DFT results

Sn₄SSeTe₆ (space group Pm) was studied in DFT-PBE (remark: doubtful: the cells may differ in a second way, such as a distortion that only some of them made, so their differences needn't come from the stated change), where its near-Fermi-level density of states (DOS, window half-width ≈ 0.4 eV) equals 0.404 states/eV per atom.
alpha-caesium chloride (space group Pm3̄m) (+1% isotropic strain within the (001) plane) was studied in PET-OMat-S (machine-learned potential), where its energy difference ΔE with respect to the unstrained lattice equals 0.828 meV per atom and its mean biaxial stress (tension positive) equals 0.350 GPa.